formula  symmetry  system  functional  net magnetic moment [μB per atom]
W2Fe3Si  P63/mmc  (10-10) surface, 4.1 Å film  hybrid DFT (HSE06)  1.32
Ba2TmCu3O6  P4/mmm, No. 123  -  DFT (PBEsol)  0.17
NiPt2Ag5  Cmmm, No. 65  -  DFT (r2SCAN)  0.13
CoPd2  Immm  (001) surface, 12.1 Å film  DFT (PBEsol)  0.91
RuPt2O6  P-31m, No. 162  -  rVV10  0.22
(11-20) NiAgF2 surface  R-3m, No. 166  7.3 Å film  AM05  0.46
(1 1 0) MnGaB surface  Cmmm, No. 65  11.1 Å film  DFT (PBEsol)  0.25
Co2Cu2Al  R-3m  (10-11) surface, 6.6 Å film  DFT (PBEsol)  0.43